ordered ZnSe0.25S0.75 [P-43m], Ti atom occupying a Zn lattice site, chemically ordered alloy
functional: DD-RSH-CAM
nearest-neighbour Ti–S distance, charge state +2: 2.28 Å
Ti dopant offset from the lattice site at q = +2: 0.03 Å
nearest-neighbour Ti–S distance, charge state +1: 2.35 Å
Ti dopant offset from the lattice site at q = +1: 0.06 Å
nearest-neighbour Ti–S distance, charge state 0: 2.43 Å
Ti dopant offset from the lattice site at q = 0: 0.04 Å